First-principles data

GGA-PBEsol gives a lead atom occupying an aluminum lattice site (next to 3 C) in Al6C3N2 in No. 166 (1 in 18) (remark: doubtful: the moment doesn't fit the electron count, so bands are partly filled on this k-mesh) a net spin moment of the cell of 0.562 μB and a largest spin moment on one atom of 0.017 μB.
CAM-B3LYP predicts that a boron atom occupying a germanium lattice site in NaGaGeS4 in No. 82 (1 in 4) has a calculated gap between filled and empty levels of 0.000 eV, a net spin moment of the cell of 1 μB and a largest spin moment on one atom of 0.133 μB.
HSEsol gives the (10-10) surface of Zr3Mn3Ge2Si in P-62m (17.0 Å film) a calculated band gap of 0.0 eV.
HISS gives Ag2Cu2TiS4 in No. 121 a calculated widest gap near the Fermi level of 2.789 eV and a calculated gap between filled and empty levels of 2.789 eV.
r²SCAN predicts that a (100)-oriented Ti5MoCu2 surface in No. 139 (11.1 Å film) has a density of states within about 0.2 eV of the Fermi level of 1.399 states/eV per atom.
r²SCAN gives a (110)-oriented WCrFeAl surface in No. 216 (8.3 Å film) (remark: doubtful) a surface energy of 2.1 J/m².
LDA predicts that ordered TaMo0.5W0.5S4 in No. 25 has a density of states within about 0.4 eV of the Fermi level of 0.482 states/eV per atom and an energy of mixing from TaMoS4 and TaWS4 in the Pmma structure of 0.075 meV/atom.
optB88-vdW gives a neutral nitrogen vacancy (site 4 of 7) in InGa2Al4N7 in No. 160 (42-atom cell, from the pure elements) (remark: doubtful: it includes the strain energy of another functional's geometry) a defect formation energy of 4.9 eV.
vdW-DF-cx gives the (101) surface of Sc5IrPt4 in P4/mmm (12.8 Å film) (remark: doubtful) a density of states within about 0.2 eV of the Fermi level of 0.517 states/eV per atom.
vdW-DF-cx predicts that the (11-20) surface of KHBr2 in P63/mmc (12.8 Å film) (remark: doubtful: it includes the strain energy of another functional's geometry) has a surface energy of 0.2 J/m².
LDA gives CuAgSb2S4 in No. 31 a mean electron mass of 0.34 electron masses.
r²SCAN gives a chlorine atom occupying an oxygen lattice site (next to 1 Cr and 2 Sc) in Sc2IrCrO8 in No. 65 (6.25% Cl) a lattice constant a of 6.689 Å, a lattice constant b of 6.616 Å, a lattice constant c of 6.241 Å, a mean distance from the doped site to its 3 nearest neighbours of 2.364 Å and a change in volume per atom of 4.007 %.
HSE gives a (001)-oriented Pd2Ge3 surface in No. 62 (12.6 Å film) a density of states within about 0.2 eV of the Fermi level of 0.246 states/eV per atom.
HSE predicts that Au substituting for Zn (12-fold site) in AgCu4Zn8 in C2/m (1 in 16) has a density of states within about 0.4 eV of the Fermi level of 0.205 states/eV per atom.
r²SCAN predicts that the (110) surface of Hf2ZrNi in P4/mmm (6.7 Å film) has a mean distance to the nearest neighbour of 2.739 Å, a distance between the film's outermost nuclei of 4.388 Å and a shortest distance between two atoms of 2.611 Å.
rev-vdW-DF2 gives a neutral carbon interstitial in Si11C in No. 115 (48-atom cell) a density of states within about 0.4 eV of the Fermi level of 0.127 states/eV per atom.
HSE gives Sr2CuFeO3S in No. 129 (remark: doubtful: a reported test of magnetic order or of stability may not show what is said of it) a calculated band gap of 1.4 eV.
vdW-DF-cx gives Cs2HfCl5I in No. 107 (remark: doubtful) a mean electron mass of 1.72 electron masses.
HSE06+D3(BJ) gives a nanosheet of ordered W0.5Mo0.5S2 in No. 35 (1 layer) a calculated smallest direct gap of 2.200 eV. In the lab, bulk W0.5Mo0.5S2 (alloy, P63/mmc) shows a smallest direct gap of 1.86 eV (300 K, A exciton transition energy, exciton binding not added).
HSE gives the (110) surface of Pd4In3Al in P4/mmm (11.1 Å film) (remark: doubtful: it includes the strain energy of another functional's geometry) a surface energy of 1.0 J/m².
r²SCAN predicts that Zn substituting for Co (next to 6 Co, 3 Fe and 3 Ni) in Fe3Co3Ni4 in P3m1 (16.7% Zn) has a density of states within about 0.4 eV of the Fermi level of 0.768 states/eV per atom, a spin polarisation near the Fermi level of -62.99 %, a net spin moment of the cell of 30.54 μB and a largest spin moment on one atom of 2.841 μB.
r²SCANh predicts that ordered K1.5Rb0.5CuAuCl2Br4 in No. 115 has a calculated band gap of 0.9 eV.
vdW-DF2 predicts that the neutral boron interstitial in Ni6InSn in No. 187 (24-atom cell) has a density of states within about 0.4 eV of the Fermi level of 0.718 states/eV per atom.
optPBE-vdW predicts that a niobium atom occupying a titanium lattice site in Ti4Ir7Si6 in No. 229 (1 in 8) has a density of states within about 0.4 eV of the Fermi level of 0.779 states/eV per atom.